First-principles data

Nb in place of one Rh atom 3.7 Å below the Rh(100) surface
functional: rev-vdW-DF2
h_Nb above the clean-surface top atomic plane: -3.73 Å
off-site displacement of Nb: 0.00 Å
Nb–Rh NN distance: 2.70 Å
QTAIM charge of Nb: 1.36 e
largest host-lattice atomic displacement u_max: 0.08 Å